Simulation summary

RbLaF4 in R-3m by PBEsol+D3(BJ) → elastic constant C33 70.35 GPa, elastic constant C44 23.17 GPa
Ge4SnSiN8 in R3m by PBE → elastic constant C33 457.2 GPa, elastic constant C44 140.5 GPa, highest zone-centre vibration of the computed cell 800.4 cm⁻¹, energy of mixing from Ge2SiN4 and Ge2SnN4 in the R3m structure 54.83 meV/atom
InGaSe2 in R3m by LDA → elastic constant C33 41.22 GPa, elastic constant C44 13.52 GPa, Poisson's ratio (Hill average) 0.261
Cr1 Nb1 P2 W2 in P4mm, no. 99 by PBE → elastic constant C33 345.4 GPa, elastic constant C44 91.38 GPa, Poisson's ratio (Hill average) 0.229, longitudinal speed of sound in a polycrystal 5.662 km/s, transverse speed of sound in a polycrystal 3.358 km/s, elastic Debye temperature 452.9 K
Y3Si2I in P-3m1 by PBEsol → elastic constant C33 77.32 GPa, elastic constant C44 39.78 GPa
Zn2SO in P4/mmm by revPBE → elastic constant C33 195.9 GPa, elastic constant C44 54.87 GPa, Poisson's ratio (Hill average) 0.271, longitudinal speed of sound in a polycrystal 5.910 km/s, transverse speed of sound in a polycrystal 3.311 km/s, elastic Debye temperature 455.3 K
TiZrPTe2 in R3m by LDA → elastic constant C33 58.44 GPa, elastic constant C44 23.59 GPa, Poisson's ratio (Hill average) 0.239
N3 Ti1 V1 Zr1 in P3m1, no. 156 by PBEsol → elastic constant C33 481.2 GPa, elastic constant C44 214.7 GPa, Poisson's ratio (Hill average) 0.253, longitudinal speed of sound in a polycrystal 8.957 km/s, transverse speed of sound in a polycrystal 5.151 km/s, elastic Debye temperature 795.3 K